When a neutral Sc vacancy (next to 1 P and 4 S) in Sc8P3S4 (C2/m) (30-atom cell, from the pure elements) is calculated with SCAN (remark: doubtful: it includes the strain energy of another functional's geometry), the formation energy is 1.99 eV.

We ran r2SCAN+SOC on neutral Ta on the In site (Ta_In) in Ta3In (Pm-3n, #223) (32-atom host supercell, Ta-rich regime) and found that its formation energy is -0.88 eV.